Calculated properties

LDA gives Ba-alloyed SrTiO$_{3}$ perovskite with 3 Ba on the Sr sublattice per 4 formula units (lowest arrangement found, (001) film at -2% biaxial strain, space group P4mm, pseudocubic axes a ≤ b, single domain at 0 K and fixed strain) (remark: the same calculation in r2SCAN+rVV10 missed its lab check; for one orientation of the dopants; the cell is polar, so this may be a frozen ferroelectric's response; omits the quantum motion that keeps real SrTiO3 non-polar) an isotropic average of the static dielectric tensor of 78.2, a static relative permittivity along the film normal of 32.0, a static dielectric constant along a of 101, an ε$_{b}$(0) of 101 and a static dielectric tensor component ε$_{cc}$ of 32.0.

r²SCAN+rVV10 predicts that monoclinic (P21/c) ZrO2 with Y on 6.25% of the cation sites and compensating vacancies on 1.56% of the O sites (clamped to the polar phase's (001) plane at +3% biaxial strain, in its own lowest orientation, one quasi-random Zr30Y2O63 cell) (remark: not checked against measurements) has an average clamped static dielectric constant of 19.7, a low-frequency clamped dielectric constant normal to the film, long and twofold axes in-plane of 21.4, a tr(ε$_{∞}$)/3 of 4.76, a lowest eigenvalue of the clamped static dielectric tensor of 17.1, an intermediate principal static dielectric constant at constant strain of 20.6 and a largest eigenvalue of the static dielectric tensor at fixed strain of 21.5.

r²SCAN+rVV10 predicts that Pca2_1 HfO$_{2}$:Si with 3.12% Si on the cation sublattice and 3.12% uncompensated O vacancies on the O sublattice (cell and ions relaxed to zero stress, single Hf$_{31}$SiO$_{62}$ SQS cell) (remark: not checked against measurements) has an average clamped static dielectric constant of 21.5, a tr(ε$_{∞}$)/3 of 5.06, a long-axis (a) static dielectric constant, strain-clamped of 19.2, a low-frequency dielectric constant along [010], clamped cell of 23.3 and a static dielectric constant along the polar c axis at fixed strain of 21.9.

PBEsol gives the P21/c monoclinic phase of Hf$_{0.5}$Zr$_{0.5}$O$_{2}$ with Ge dopants occupying 6.25% of cation sites (0% biaxial strain relative to the polar phase's (001) plane, lowest-energy orientation for this phase, one Hf$_{15}$Zr$_{15}$Ge$_{2}$O$_{64}$ SQS cell) (remark: not checked against measurements) an average clamped static dielectric constant of 19.9, an out-of-plane static permittivity at fixed strain, long axis along the film normal and twofold axis in plane of 16.7, a tr(ε$_{∞}$)/3 of 5.15, a lowest eigenvalue of the clamped static dielectric tensor of 16.6, an intermediate principal static dielectric constant at constant strain of 21.4 and a largest eigenvalue of the static dielectric tensor at fixed strain of 21.8.

LDA predicts that O-deficient monoclinic Hf$_{0.75}$Zr$_{0.25}$O$_{2}$ (P21/c) with 1.56% of O sites vacant and uncompensated (cell and ions relaxed to zero stress, single Hf$_{24}$Zr$_{8}$O$_{63}$ SQS cell) (remark: not checked against measurements) has an average clamped static dielectric constant of 18.0, a tr(ε$_{∞}$)/3 of 5.26, a lowest eigenvalue of the clamped static dielectric tensor of 14.5, an intermediate principal static dielectric constant at constant strain of 18.6 and a largest eigenvalue of the static dielectric tensor at fixed strain of 20.8.

PBEsol predicts that polar o-Hf$_{0.5}$Zr$_{0.5}$O$_{2}$ with 3.12% of the cations replaced by Mg and 1.56% of the O sites left vacant as compensation ((111) film, biaxial strain ε = +3%, one quasi-random cation arrangement in a Zr$_{16}$Hf$_{15}$MgO$_{63}$ cell) (remark: not checked against measurements) has an average clamped static dielectric constant of 30.0, an out-of-plane static dielectric constant at fixed strain of 28.5, a tr(ε$_{∞}$)/3 of 5.23, a long-axis (a) static dielectric constant, strain-clamped of 23.0, a low-frequency dielectric constant along [010], clamped cell of 33.3 and a static dielectric constant along the polar c axis at fixed strain of 33.9.

LDA gives tetragonal (P42/nmc) ZrO2 with La on 12.5% of the cation sites and compensating vacancies on 3.12% of the O sites, with the dopants filling adjacent cation planes in turn, normal to the polar phase's c axis (stress-free, Zr28La4O62 cell) (remark: the same calculation in r2SCAN+rVV10 missed its lab check; the tetragonal cell is distorted, and is tetragonal only on average) an average clamped static dielectric constant of 30.9, a lowest eigenvalue of the clamped static dielectric tensor of 30.0, an intermediate principal static dielectric constant at constant strain of 30.2 and a largest eigenvalue of the static dielectric tensor at fixed strain of 32.6.

PBEsol predicts that rutile-structured TiO$_{2}$ with Ba-for-Ti and F-for-O substitutions (1 and 2, respectively, per 8-f.u. supercell) (single-domain Imm2 phase, lowest-energy configuration sampled, clamped at its stress-free lattice, 0 K, parent rutile axes ordered a ≤ b) (remark: the same calculation in r2SCAN+rVV10 missed its lab check; the rutile cell is partly reconstructed; undoped rutile TiO2 comes out much too soft) has an isotropic average of the static dielectric tensor of 33.0, a static dielectric constant along a of 34.0, an ε$_{b}$(0) of 34.0 and a static dielectric tensor component ε$_{cc}$ of 31.0.

r²SCAN+rVV10 gives ZrO$_{2}$:Ti (Pca2₁, Ti on 6.25% of cation sites) (cell and ions relaxed to zero stress, single Zr$_{30}$Ti$_{2}$O$_{64}$ SQS cell) an average clamped static dielectric constant of 27.7, a long-axis (a) static dielectric constant, strain-clamped of 22.9, a low-frequency dielectric constant along [010], clamped cell of 29.9 and a static dielectric constant along the polar c axis at fixed strain of 30.3.

HSE06 predicts that monoclinic (P21/c) Hf0.5Zr0.5O2 with Be on 6.25% of the cation sites and compensating vacancies on 3.12% of the O sites (stress-free, one quasi-random Hf15Zr15Be2O62 cell) has an average clamped static dielectric constant of 16.8, a lowest eigenvalue of the clamped static dielectric tensor of 14.7, an intermediate principal static dielectric constant at constant strain of 17.2 and a largest eigenvalue of the static dielectric tensor at fixed strain of 18.5.

PBEsol predicts that the tetragonal polymorph of ZrO$_{2}$ (P42/nmc) (polar-phase (011) in-plane lattice, ε$_{∥}$ = -3%, this phase in its lowest-energy epitaxial orientation) (remark: the same calculation in r2SCAN+rVV10 missed its lab check) has an average clamped static dielectric constant of 35.5, a static permittivity normal to the film at fixed strain, with its fourfold axis at about 45° to the film's normal of 38.5, a lowest eigenvalue of the clamped static dielectric tensor of 18.4, an intermediate principal static dielectric constant at constant strain of 38.9 and a largest eigenvalue of the static dielectric tensor at fixed strain of 49.3.

PBEsol gives O-deficient, Sc-doped monoclinic Hf$_{0.5}$Zr$_{0.5}$O$_{2}$ (P21/c), 6.25% of cation sites holding Sc and 1.56% of O sites empty for charge neutrality (-2% biaxial strain relative to the polar phase's (111) plane, lowest-energy orientation for this phase, one Hf$_{15}$Zr$_{15}$Sc$_{2}$O$_{63}$ SQS cell) (remark: not checked against measurements; the monoclinic phase is strongly distorted) an average clamped static dielectric constant of 22.2, a clamped static ε$_{⊥}$, with the long axis at approx. 55° and the twofold axis at approx. 55° to the film normal and the normal within its acute angle of 22.0, a tr(ε$_{∞}$)/3 of 5.10, a lowest eigenvalue of the clamped static dielectric tensor of 17.2, an intermediate principal static dielectric constant at constant strain of 21.8 and a largest eigenvalue of the static dielectric tensor at fixed strain of 27.5.

r²SCAN+rVV10 with PBEsol's Born charges and ε∞ gives anatase-phase TiO$_{2}$ in which 1 Al and 1 P replace Ti atoms in a cell of 16 formula units (most stable of the configurations tested, unstressed P1 structure, axes as in ideal anatase with a ≤ b, single-domain constant-strain values at 0 K) (remark: this method missed its lab check; the cell is polar, so this may be a frozen ferroelectric's response) an isotropic average of the static dielectric tensor of 37.5, a static dielectric constant along a of 46.9, an ε$_{b}$(0) of 43.6 and a static dielectric tensor component ε$_{cc}$ of 22.0.

r²SCAN+rVV10 with PBEsol's Born charges and ε∞ gives anatase-phase TiO$_{2}$ in which 2 Ga and 1 W replace Ti atoms in a cell of 16 formula units (minimum-energy configuration among those examined, no residual stress, sp. gr. P-4m2, anatase parent-cell axes (a ≤ b), monodomain at constant strain and 0 K) (remark: this method missed its lab check) an isotropic average of the static dielectric tensor of 39.3, a static dielectric constant along a of 47.2, an ε$_{b}$(0) of 47.2 and a static dielectric tensor component ε$_{cc}$ of 23.5.

r²SCAN+rVV10 predicts that monoclinic HfO$_{2}$ (P21/c) (polar-phase (001) in-plane lattice, ε$_{∥}$ = -3%, this phase in its lowest-energy epitaxial orientation) (remark: not checked against measurements) has an average clamped static dielectric constant of 16.3, an out-of-plane static permittivity at fixed strain, long axis along the film normal and twofold axis in plane of 14.2, a tr(ε$_{∞}$)/3 of 4.63, a lowest eigenvalue of the clamped static dielectric tensor of 13.8, an intermediate principal static dielectric constant at constant strain of 17.0 and a largest eigenvalue of the static dielectric tensor at fixed strain of 18.1.

r2SCAN predicts that monoclinic (P21/c) ZrO2 with Lu on 6.25% of the cation sites and compensating vacancies on 1.56% of the O sites (clamped to the polar phase's (111) plane at +2% biaxial strain, in its own lowest orientation, one quasi-random Zr30Lu2O63 cell) (remark: not checked against measurements) has an average clamped static dielectric constant of 21.2, a clamped out-of-plane static dielectric constant, long axis tilted ~55° and 2-fold axis ~55° from the film normal, the normal lying within the obtuse angle of 21.5, a tr(ε$_{∞}$)/3 of 4.92, a lowest eigenvalue of the clamped static dielectric tensor of 17.9, an intermediate principal static dielectric constant at constant strain of 22.1 and a largest eigenvalue of the static dielectric tensor at fixed strain of 23.4.